C₃H₁₂AlN (space group R3m, no. 160), pressure: 3 GPa / PBEsol+D3(BJ)+SOC (remark: doubtful) / directional harmonic mean hole mass ⟨1/mh*⟩⁻¹ 1.897 m₀
Al2 As3 Ga4 P3 (space group Pm, no. 6), +3.6% strain along [100], no Poisson relaxation / r²SCAN / directional harmonic mean hole mass ⟨1/mh*⟩⁻¹ 0.197 m₀ / E_strained − E_unstrained 12.86 meV/atom / tension-positive uniaxial stress 5.264 GPa
Ca3 In2 O6 (space group I4/mmm, no. 139) / vdW-DF-cx / directional harmonic mean hole mass ⟨1/mh*⟩⁻¹ 0.903 m₀
Ba3 Ca1 Hf2 O8 (space group P3̄m1, no. 164) / GGA-PBEsol / directional harmonic mean hole mass ⟨1/mh*⟩⁻¹ 1.682 m₀
C2H7N3O2 (space group P-1) / optB86b-vdW / directional harmonic mean hole mass ⟨1/mh*⟩⁻¹ 3.615 m₀
C₁₄H₈Se₂ (space group P2₁/c, no. 14) / mBEEF (remark: doubtful) / directional harmonic mean hole mass ⟨1/mh*⟩⁻¹ 3.404 m₀
C24H56BiI9N4 (space group P-1), -1.5% uniaxial strain along [010] / r²SCAN (remark: doubtful: the cell isn't fully relaxed) / directional harmonic mean hole mass ⟨1/mh*⟩⁻¹ 2.827 m₀ / E_strained − E_unstrained 0.116 meV/atom / tension-positive uniaxial stress -0.200 GPa
wurtzite ZnSe (space group P63mc), +1.5% uniaxial strain along [11-20] / GGA-PBEsol / directional harmonic mean hole mass ⟨1/mh*⟩⁻¹ 0.268 m₀ / E_strained − E_unstrained 1.185 meV/atom / tension-positive uniaxial stress 1.127 GPa [expt.: unstrained ZnSe (zincblende, F-43m): hole mass = 0.6 m_e]
PbGe2Cl6 (space group C2/m), -1% uniaxial strain along [100] / r2SCAN+rVV10 / directional harmonic mean hole mass ⟨1/mh*⟩⁻¹ 2.469 m₀
AgC₆F₅ (pentafluorophenylsilver) (space group Cmcm, no. 63), under +2.25% shear between [001] and [100] / rev-vdW-DF2 / directional harmonic mean hole mass ⟨1/mh*⟩⁻¹ 0.972 m₀ / E_strained − E_unstrained 0.075 meV/atom / shear stress 0.077 GPa
C2 O6 Sr1 Zn1 (space group R3̄, no. 148) / SOGGA / directional harmonic mean hole mass ⟨1/mh*⟩⁻¹ 2.490 m₀
keatite (SiO2) (space group P43212), +1.5% uniaxial strain along [001] / r²SCAN (remark: doubtful) / directional harmonic mean hole mass ⟨1/mh*⟩⁻¹ 2.873 m₀